DFT results

## Pd/Si-terminated Fe2P-type Pd2Si(0001) with a flat, clean surface, cut with its top layer 1.75 Å above the next (Pd/Si) layer, termination variant 2, primitive surface cell
LAK + Boltzmann transport results
remark: the same calculation in r2SCAN missed its lab check on pure metals
diffuse scattering fraction 1 - p (0 for specular scattering): 0.114
thickness-normalised excess resistivity Δρ·d for one surface of a thick film: 5.48 μΩ cm nm
pre-relaxation diffuseness 1 - p of electron scattering (0 if perfectly specular): 0.094
thickness-normalised excess resistivity Δρ·d for one surface of a thick film, 100% diffuse scattering: 48.09 μΩ cm nm

## amorphous Ga-Zn-O with Ga:Zn = 1:5, Ga atom (bonded to 4 O; 2.46 Å from the defect) at interstitial H (charge -1; as a hydroxyl; nearest metals Zn at 2.3 Å, Zn at 2.4 Å, Ga at 2.5 Å, Zn at 2.5 Å and Zn at 2.6 Å)
r2SCAN meta-GGA results
remark: not checked against measurements; a learned potential made the glass; it may ionize in a larger cell; metals trap two of the electrons, and in HSE06 such forms are almost never as stable as charge +1; includes a lasting rearrangement of the glass; without the cell's charged background, about 0.2 eV higher per unit of positive charge; with the core hole its sign may differ
initial-state gallium 1s core-electron binding energy minus its mean value in the film without defects: 0.45 eV
initial-state ΔBE(Ga 1s) vs. the same atom without the defect: 0.47 eV

## Lu- and Nb-codoped o-ZrO2 (Pca2₁), Lu at 3.12% and Nb at 3.12% of the cation sublattice, stress-free, one quasi-random Zr30LuNbO64 cell
DFT (PBEsol) results
remark: not checked against measurements
theoretical band-gap energy (counting any defect levels): 3.14 eV

## cubic In2O3, N atom occupying an O lattice site next to a Sn atom occupying an In lattice site, charge 0, on the In site with 6 O at 2.18 Å
r2SCAN meta-GGA results
QTAIM charge of a single In atom 3.5 Å away from the defect centre: 1.93 e
QTAIM charge of a single O atom 3.5 Å away from the defect centre: -1.28 e
QTAIM charge of a single O atom 3.6 Å away from the defect centre: -1.29 e
QTAIM charge of a single O atom 3.7 Å away from the defect centre: -1.29 e
QTAIM charge of a single In atom 4.2 Å away from the defect centre: 1.93 e

## step in which adsorbed CH3C(C)CHC(CH3)CHO and adsorbed O react to give adsorbed CH3C(C)CC(CH3)CHO and adsorbed OH on Ru(10-11)
RPBE//rev-vdW-DF2 results
remark: not checked against measurements
ΔE_rxn (species adsorbed separately): 0.38 eV

## imidazole adsorbed on hydroxylated monoclinic ZrO2(-111), with 4.5 bridging OH per nm², coverage 0.75 per nm², intact
HSE06-D3//r²SCAN+rVV10 results
remark: not checked against measurements
E_slab+ads − E_slab − E_ads,free: -1.38 eV

## gas-phase reaction Hf(NMe2)3(acac) → Hf(NMe2)3 + acac, acac: acetylacetonato
a collision-limit estimate on CCSD(T)//PBE0-D3(BJ) results
remark: not checked against measurements
log10 of an upper bound on the high-pressure rate constant in s⁻¹ at 200 °C: -37.8
log10 of an upper bound on the high-pressure rate constant in s⁻¹ at 300 °C: -27.5
log10 of an upper bound on the high-pressure rate constant in s⁻¹ at 400 °C: -20.3

## InGaZnO4 (space group P2/m, #10), Al atom occupying a Zn lattice site next to an O vacancy, with its cations ordered, on the O site with 3 In + 1 Zn neighbours at a mean 2.12 Å, net spin 1 μB at charge +2 and 0 μB at charge +1, in a metastable form at charge +1
HSE06 hybrid DFT results
remark: one charge is never the lowest (negative U); the pair isn't bound at some charges
ε(+2/+1) − Ev: 2.46 eV
Ec − ε(+2/+1): 0.55 eV

## aqueous cleavage of the Sb-O bond of Sb(OH)2-OSb(OH)2 (a cluster model of the native oxide of a III-V compound of Sb) by HF with H3O⁺, 3 further explicit waters, etchant at 1 mol/L, its parts already together, associative path
PBE0-D3(BJ)/SMD//B3LYP-D4 results
remark: this method missed its lab check; in ωB97M-V/SMD it lies below a neighboring minimum, so is no barrier from that side
ΔG(separated reactants → TS2) at 25 °C (H transfer): -13.8 kJ mol⁻¹

## the intermediate in the aqueous cleavage of the Ge-O bond of Ge(OH)3-OSiH3 (a cluster model of SiGe's oxide) by OH⁻, 3 further explicit waters, etchant at 1 mol/L, associative path; at this point: adduct
B3LYP-D4/C-PCM results
length of the Ge–O bond to the leaving group: 1.893 Å

## clean W(110) vs. a-Si3N4 bearing 4.3 NH2/nm² and 4.3 NH/nm², initial uptake of tetrakis(dimethylamido)hafnium after the inhibitor HCOOH (100 Pa; a full layer wherever it stays), precursor at 10 Pa
transition-state theory on r²SCAN+rVV10 (no better than guessing on published processes) results
remark: this method missed its lab check on sticking probabilities; first steps on ideal surfaces, not a film's selectivity; one patch of a glass that a learned potential made; the slab has a lower form; this approach missed its lab check on selectivity; uptake on Si3N4 is rough; uptake on W(110) may be too high
log10 of the ratio of the uptake rate on W(110) to that on Si3N4 at 150 °C: -5.9
log10 of the ratio of the uptake rate on W(110) to that on Si3N4 at 250 °C: -5.2

## monoclinic HfO2, Al atom occupying a Hf lattice site next to a F atom occupying an O lattice site, charge +1, spin 1/2, on the O site with 3 Hf at a mean 2.08 Å, about C1 symmetry, nucleus: O with 1 Al at 1.94 Å and 3 Hf at 2.23 to 2.67 Å, 2.4 Å from the atom with the most spin
HSE06 hybrid DFT results
remark: a lower, rearranged state exists
p-orbital spin population in the atom's PAW sphere: 0.152 electrons